First-principles data

We ran B3LYP-D4/C-PCM on the fifth transition state in the aqueous cleavage of the Si-N bond of Si(NH2)2F-NHSiH3 (a cluster model of silicon nitride) by H3PO4 (4 further explicit waters, etchant at 1 mol/L, associative path; at this point: 2 H transfers) and found that its interatomic distance r(Si-N) for the bond to the departing group is 1.869 Å and its magnitude of the imaginary vibrational frequency is 1109 cm⁻¹.
We ran r2SCAN with spin–orbit coupling on In1 Li2 Pd1 [F4̄3m] (remark: not checked against measurements) and found that its Sharvin conductance per unit area through the (001) plane is 0.845 ×10¹⁵ S/m², its Sharvin conductance per unit area through the (110) plane is 0.807 ×10¹⁵ S/m², its Sharvin conductance per unit area through the (111) plane is 0.831 ×10¹⁵ S/m² and its ⟨G/A⟩ in the ballistic limit, averaged over all plane normals is 0.826 ×10¹⁵ S/m².
We ran r2SCAN-D4//ωB97X-D3(BJ) on the reaction SnCl₂(OH₂)(g) + e⁻ → SnCl(OH₂)⁺(g) + Cl(g) + 2e⁻ (remark: not checked against measurements) and found that its thermochemical threshold Eth(0 K) is 10.57 eV.
When Ti/Ir(111) surface alloy with 0.25 ML Ti in the top layer is calculated with PBEsol (remark: the added element's arrangement is assumed), the E_vac − EF is 5.33 eV.